## SF<sub>6</sub> at bare θ-TaN(0001) with Ta termination, coverage 1.12 per nm², intact
r2SCAN+rVV10 results
remark: the surface is metastable, as it has a lower form; at best metastable, as a reacted form is lower in r2SCAN+rVV10
surface preparation energy (distortion to the adsorption geometry): 0.00 eV
deformation energy of the adsorbate: 0.00 eV
interaction energy between the deformed adsorbate and the deformed surface: -0.25 eV
E<sub>ads</sub>,nl (nonlocal dispersion part of the adsorption energy): -0.21 eV

## the reaction Ir(MeCp)* + O* → Ir(cyclo[C(CH2)CHCHCHCH])* + OH* on Ir(211)
harmonic transition-state theory on optB88-vdW//rev-vdW-DF2 results
remark: the same calculation in rev-vdW-DF2 missed its lab check on barriers
base-10 logarithm of the per-site forward rate constant in s⁻¹ at 200 °C and unit coverages: 1.3
base-10 logarithm of the per-site forward rate constant in s⁻¹ at 300 °C and unit coverages: 3.2
base-10 logarithm of the per-site forward rate constant in s⁻¹ at 400 °C and unit coverages: 4.6
log₁₀(k_−1/s⁻¹), reverse step, per site with θ = 1 for each reacting adsorbate, T = 300 °C: -0.4

## polar dissociation of an isolated RuH<sub>2</sub>Cl molecule by electron impact to isomerized RuH<sub>2</sub>⁺ and Cl⁻
ωB97M-V//ωB97X-D3(BJ) results
remark: not checked against measurements; a species has a lower, rearranged form
thermodynamic threshold energy at 0 K: 7.13 eV

## gas-phase conversion of WOF<sub>4</sub> to WO(CH<sub>3</sub>O)F<sub>3</sub> via protonolysis by CH<sub>3</sub>OH with release of HF
transition-state theory with Eckart tunneling on ωB97M-V//ωB97X-D3(BJ) results
remark: this method missed its lab check on rates
log10 of the reaction efficiency k/k<sub>coll</sub> at 100 °C in the high-pressure limit: -4.8
log10 of the reaction efficiency k/k<sub>coll</sub> at 200 °C in the high-pressure limit: -4.8
log10 of the reaction efficiency k/k<sub>coll</sub> at 300 °C in the high-pressure limit: -4.8
log10 of the reaction efficiency k/k<sub>coll</sub> at 400 °C in the high-pressure limit: -4.8

## gaseous Ir(CO)⁻, singlet, anion of: carbonyliridium
B2GP-PLYP-D3(BJ)//ωB97X-D3(BJ) results
E<sub>el</sub>(S = 1) − E<sub>el</sub>(S = 0): 0.80 eV

## amorphous InGaZnO4 (cooled at 270 K/ps), Zn atom (bonded to 4 O; 3.66 Å from the defect) at interstitial H (charge -1; as H on metal; nearest metals Ga at 1.8 Å, Zn at 1.8 Å, Zn at 2.0 Å, Ga at 2.7 Å and In at 3.5 Å)
LAK on r2SCAN geometries results
remark: such values missed their lab check; a learned potential made the glass; usually not the lowest form at this charge
⁶⁷Zn quadrupole coupling C_Q (eQV_zz/h): 19.0 MHz

## one additional H atom incorporated in an amorphous Ti<sub>42</sub>Si<sub>8</sub>N<sub>50</sub> matrix, in one cell, at the highest saddle of the easiest endless path, with nearby atoms N 1.24, Ti 1.89, Ti 1.91, Ti 1.95 Å away
r²SCAN results
remark: a learned potential made the glass
Bader effective charge of H: -0.14 e
approximate V̄_H per atom: 5.5 Å3
largest shift in a host atom's position (one titanium atom): 0.30 angstrom

## zinc-blende gallium(III) arsenide, hydrogen–hydrogen defect pair (H<sub>i</sub>–H<sub>i</sub>), charge 0, Cs but nearly D2d symmetry, local vibrational mode: the highest of 4, mainly a stretch of H-H
r²SCAN results
Δω<sub>harm</sub> (H → D at both defect H atoms): -1207.6 cm-1
ν(H)/ν(D) (harmonic, H → D at both defect H atoms): 1.414

## cubic indium sesquioxide, substitutional iron impurity at the indium site (FeIn), in its lowest form at each charge
r²SCAN results
remark: not checked against measurements
defect relaxation volume for q = 0: -6.9 Å3

## amorphous Ga2O3, Ga atom (neighbours O at 1.86, 1.88, 2.05 and 2.15 Å; H at 1.64 Å; nearest metal Ga at 3.07 Å; 1.64 Å from the defect) at an O vacancy holding one H (charge +1; as H on metal; the missing O was bonded to 3 Ga; nearest metals Ga at 1.8 Å, Ga at 1.8 Å, Ga at 2.6 Å, Ga at 3.1 Å and Ga at 3.4 Å)
HSE06 on r2SCAN geometries results
remark: such values missed their lab check; a learned potential made the glass
⁷¹Ga C_Q: 15.5 MHz
quadrupole asymmetry parameter η: 0.86

## aq. HO<sub>2</sub>⁻ oxidation of SiF<sub>3</sub>-SiH<sub>3</sub> (Si-Si bond, Si cluster model), 3 further explicit waters, etchant at 1 mol/L, multistep oxidation
LC-ωPBE-D3(BJ)/SMD//B3LYP-D4 results
remark: this method missed its lab check; no saddle was found, so a constrained structure stands in for it
first transition-state free energy referenced to the reactants at infinite separation (silicon–oxygen bond formation, 25 °C): 29.2 kJ/mol

## reaction Al(N(CH3)2)* + H* → Al* + HN(CH3)2* on Al-terminated γ-TiAl(110)
optB88-vdW//rev-vdW-DF2 results
remark: the same calculation in rev-vdW-DF2 missed its lab check
E<sub>a</sub> relative to separately adsorbed reactants: 1.65 eV

## (31-42) twin boundary in hcp Ti
RPBE results
remark: not checked against measurements; may depend on the cell's size; the boundary is a wide layer
separation energy: 3.08 J/m²

## Mo atom dissolved interstitially in amorphous Ti<sub>42</sub>C<sub>17</sub>N<sub>41</sub>, relaxed from the largest voids, mean over sites
r²SCAN results
remark: not checked against measurements; a learned potential made the glass
solution energy with bulk molybdenum as the reference state: 0.68 eV

## dissociation of adsorbed HCN into adsorbed CH and N on the Co/Si-terminated CoSi<sub>2</sub>(110) surface
rev-vdW-DF2 results
TS C···N distance (bond cleavage): 2.18 angstrom
magnitude of the imaginary frequency at the transition state in the rigid-slab approximation: 248 cm-1
net Bader charge of the adsorbate at the transition state: -2.61 e
zero-point vibrational energy correction to the forward reaction barrier: -0.06 eV

## amorphous AlN, one N2 molecule, at one cell's lowest site, centred 2.49 Å from the nearest atom of the undisturbed glass, closest contact N to Al 2.07 Å
rev-vdW-DF2 on r2SCAN+rVV10 geometries results
remark: not checked against measurements; a learned potential made the glass; for the intact gas, which may also react with the glass; the gas is partly an ion, which semilocal DFT favours
solution energy (relative to the free gas, negative if bound): 1.48 eV

## the gas-phase dissociative electron attachment e⁻ + AlBr3(SMe2) → AlBr3⁻ + Me2S
ωB97M-V//ωB97X-D3(BJ) results
remark: not checked against measurements
thermodynamic threshold energy at 0 K: -0.20 eV

## clean monoclinic WO<sub>3</sub>(001) substrate after MoF<sub>6</sub> adsorption, coverage 0.92 per nm², intact
HSE06-D3//r2SCAN+rVV10 results
remark: not checked against measurements
ΔE<sub>ads</sub> (negative means binding): -0.68 eV

## the aqueous cleavage of the Si-O bond of Si(NH2)2(OH)-OSiH3 (a cluster model of silicon oxynitride) by water (helped by H3PO4), 3 further explicit waters, etchant at 1 mol/L, associative path
PBE0-D3(BJ)/SMD//B3LYP-D4 results
remark: this method missed its lab check; the change with temperature is unreliable; probably overstates the barrier, as another protonated group would leave first
log10(k<sub>Eyring</sub>/s⁻¹) per bond at 80 °C with 1 mol/L etchant: 4.2
log10(k<sub>Eyring</sub>/s⁻¹) per bond at 160 °C with 1 mol/L etchant: 5.5

## V_O near the SiO<sub>2</sub>/GaN(1-100) interface, 1.4 Å into the amorphous SiO2 from interface 2, at a site bonded to 2 Si
HSE results
remark: one site in one model; a metastable level; this method missed its lab check; includes rebonding
vertical transition level relative to the valence band maximum of GaN, q = +1 → +2: 0.35 eV
reorganization energy in the final charge state, q = +1 → +2: 1.67 eV
configuration-coordinate difference ΔQ between the +2 and +1 charge states: 6.8 amu^½ Å

## clean (111) facet of Cu, HfCl4 adsorbed on a full inhibitor layer of butylphosphonic acid (bound by BuPO3H2 → PC4H10O3* + ½ H2; 5.4 per nm²), 1.48 nm² cell
transition-state theory on optB88-vdW//r2SCAN+rVV10 results
remark: not checked against measurements; with estimated vibrations
log10 of the molecular desorption rate constant in s⁻¹ at 150 °C: 12.7

## beta-trisilicon tetranitride (space group P6<sub>3</sub>/m), substitutional arsenic impurity at the nitrogen site (AsN), 6h N site, neutral, As relaxed off the site, 1e20 defects/cm³, averaged over directions
r2SCAN + T-matrix and Boltzmann transport results
remark: this method missed its lab check; may not be converged in the phonon mesh; this method makes the pure crystal's conductivity far too high
phonon thermal conductivity at 300 K with the defect's mass mismatch but unchanged force constants: 99.6 W m-1 K-1
phonon thermal conductivity at 300 K with defect-induced force-constant changes but no mass difference: 111 W m-1 K-1

## reaction intermediate of CuCl + Al(CH<sub>3</sub>)<sub>3</sub> → Cu(CH<sub>3</sub>) + Al(CH<sub>3</sub>)<sub>2</sub>Cl (ligand exchange, gas phase), singlet, with both the old and the new bonds
ωB97M-V//ωB97X-D3(BJ) results
remark: not checked against measurements
relative enthalpy at 298 K (vs. separated reactants): -149.5 kJ/mol

## SiMe3Cl adsorbed on Ru(0001), with a full layer of H in fcc hollows, coverage 0.99 per nm², intact
r2SCAN+rVV10 results
surface preparation energy (distortion to the adsorption geometry): 0.00 eV
deformation energy of the adsorbate: 0.00 eV
interaction energy between the deformed adsorbate and the deformed surface: -0.42 eV
E<sub>ads</sub>,nl (nonlocal dispersion part of the adsorption energy): -0.35 eV

## amorphous multicomponent oxide with In, Ga and Zn cations in a mole ratio of 5:1:3, In atom (bonded to 6 O; to 5 O without the defect; 2.63 Å from the defect) at interstitial H (charge -1; as a hydroxyl; nearest metals Zn at 2.4 Å, In at 2.6 Å, In at 2.7 Å, In at 2.7 Å and In at 2.8 Å)
HSE06 on r2SCAN geometries results
remark: such values missed their lab check, which had only other elements; a learned potential made the glass; it may ionize in a larger cell; metals trap two of the electrons, and in HSE06 such forms are almost never as stable as charge +1
quadrupole coupling constant C_Q of ¹¹⁵In: 128 MHz

## amorphous SiO<sub>2</sub> surface with 1.4 free OH/nm², etch step (*O)3Si(OH) + HCl(g) → (*O)2SiCl(OH) + *OH (HCl breaking the Si-O back bond), at the Si that starts bonded to O at 1.62, O at 1.64, O at 1.64 and O at 1.66 Å, whose 1.66 Å bond breaks, 1.45 nm² cell
r2SCAN+rVV10 results
remark: one patch of a glass that a learned potential made; one site of one small amorphous model; other bonds change too; the surface is metastable, as it has a lower form; charges from the smooth valence density
Bader charge of the reacting Si atom at the transition state: 3.14 e
Bader charge of the reacting O atom at the transition state: -1.52 e
Bader charge of the reacting Cl atom at the transition state: -0.70 e
Bader charge of the reacting H atom at the transition state: 0.66 e

## Ni(CO)4 adsorbed on Ni/Si-terminated NiSi(111) precovered with 5.2 Si per nm², 1.16 nm² cell
rev-vdW-DF2 results
remark: the surface itself rearranges; an adsorbed state may be short-lived
net atoms-in-molecules (AIM) charge of the adsorbate: -2.49 e
adsorbate-induced work function change: 0.19 eV
highest-frequency harmonic mode of the adsorbate: 2049 cm-1

## A-lanthanum(III) oxide, lanthanum vacancy (VLa), charge -2, spin 1/2, about Cs symmetry, nucleus: La with 7 O at 2.29 to 2.93 Å, 4.86 Å from the atom with the most spin
DD-PBE0 on HSE06 geometries results
remark: this charge is never the stable one; the state is in doubt; the isotropic part lacks core polarization
isotropic part of the ¹³⁹La hyperfine tensor: 31.2 MHz
anisotropic HF constant b of ¹³⁹La (defined by A∥ = a + 2b): 15.1 MHz

## clean (111) facet of Pt, reaction HfCl4 → HfCl3* + Cl* at a full inhibitor layer of acetylacetone (enol) (bound by Hacac → C5H7O2* + ½ H2; 2.4 per nm²), less one molecule per cell,, 1.67 nm² cell
r2SCAN+rVV10 results
remark: not checked against measurements
reaction energy before product desorption, relative to the separated reactants: -1.84 eV

## Y-doped wurtzite AlN with Y on 8.33% of cation sites, stress-free, one quasi-random Al44Y4N48 cell
r2SCAN+rVV10 results
mean atomic charge of Al from Bader analysis: 2.50 e
mean atomic charge of Y from Bader analysis: 1.97 e
mean atomic charge of N from Bader analysis: -2.45 e

## one Ga atom filling a single Al vacancy 4.2 Å beneath the Al/Ru-terminated (110) facet of RuAl
BEEF-vdW on rescaled rev-vdW-DF2 geometries results
remark: the same calculation in rev-vdW-DF2 missed its lab check on pure metals
substitutional impurity formation energy (μ_Ga set by gaseous GaH<sub>3</sub> minus 3/2 H<sub>2</sub>, μ_Al by bulk solid Al): -0.61 eV

## acid hydrolysis of the Ga–P bond in the GaP cluster model Ga(OH)<sub>2</sub>(H<sub>2</sub>O)-PH<sub>2</sub> by aqueous H<sub>3</sub>O⁺, 6 further explicit waters, etchant at 1 mol/L, hydrolysis
r2SCAN-D4/SMD//B3LYP-D4 results
remark: this method missed its lab check; the metal has fewer neighbors than in many solids, so may react far more easily than its film; the metal may hold too few waters; ωB97M-V's barriers on metals are below measured ones
overall free-energy barrier ΔG‡ (25 °C, largest climb from the reactants or any earlier minimum): 52.8 kJ/mol
log10(k<sub>Eyring</sub>/s⁻¹) per bond at 25 °C with 1 mol/L etchant: 3.5